crystal & case & method & remark & result \\
\hline
(100) face of silicon in the 2×1 reconstruction, with each dimer passivated by one NH$_2$ and one H and NH$_2$ confined to one side of the row & etch step (*Si)2(*SiH)Si(NH2) + HBr(g) → (*Si)2SiBr(NH2) + *SiH2 (HBr breaking the Si-Si dimer bond), computational cell spanning 1.18 nm² in the surface plane & rev-vdW-DF2//r²SCAN+rVV10 & not checked against measurements; a proton is already shared or passed in the adsorbed state & binding energy of the reactant to the surface (negative if bound) -1.06 eV \\
OH-terminated α-cristobalite SiO$_2$(101), 4.9 single SiOH/nm² & reaction O-Fe(C5H5)* + H2 → O-FeH* + CpH (co-reactant's ligand exchange; following O-H* + FeCp2 → O-Fe(C5H5)* + CpH; the grafted Fe is bonded to one O and one OH of the surface), cell cross-section 1.63 nm² parallel to the surface & rev-vdW-DF2//r²SCAN+rVV10 & not checked against measurements & binding energy before reaction (negative if bound) -0.02 eV; energy of the separated products relative to the separated reactants 1.26 eV; reaction energy from separated reactants to adsorbed products, before desorption 0.24 eV; E$_{des}$ of the gaseous product 1.02 eV \\
bixbyite-structure In$_2$O$_3$(111) surface hydroxylated with 3.4 bridge-bonded OH per nm² & reaction O-H* + Ta(NMe2)5 → O-Ta(NMe2)4* + HNMe2 (first ligand exchange), cell cross-section 1.78 nm² parallel to the surface & HSE06-D3(BJ)//r²SCAN+rVV10 & not checked against measurements & binding energy before reaction (negative if bound) -1.54 eV; energy of the separated products relative to the separated reactants -1.68 eV; energy of reaction from isolated reactants to isolated products, at the best site identified -2.18 eV \\
a-Si$_3$N$_4$ surface model with 4.3 NH$_2$ sites and 4.3 NH sites per nm² & etch step (*N)3Si(NH2) + HF(g) → (*N)3SiF + NH3(g) (HF replacing NH2, with a neighbouring group of the surface as the proton's relay), Si site with initial Si-N bond lengths of 1.72, 1.75, 1.77 and 1.77 Å, cleavage of the 1.72 Å bond, 1.16 nm² surface cell & rev-vdW-DF2//r²SCAN+rVV10 & not checked against measurements; one patch of a glass that a learned potential made; one site of one small amorphous model; the surface is metastable, as it has a lower form & binding energy of the reactant to the surface (negative if bound) -0.97 eV \\